Calculated properties

Compound	Space group	Functional	Result
monoclinic Cu2SiS3	Cc, No. 9	r2SCAN meta-GGA	elastic stiffness C44 32.9 GPa; elastic stiffness C55 30.1 GPa; elastic stiffness C66 39.0 GPa; elastic stiffness C15 -2.5 GPa; elastic stiffness C25 0.7 GPa; elastic stiffness C35 0.9 GPa
PtTi3S8	R-3m, No. 166	r2SCAN+rVV10	mean atomic volume 20 Å³/atom
SrPtRhO6	P312, No. 149	r2SCAN meta-GGA	maximum spin moment within an atomic sphere 0.91 Bohr magnetons
MnFe3Cr2(PO4)6	P1, No. 1	r2SCAN+U	calculated direct band gap 1.38 eV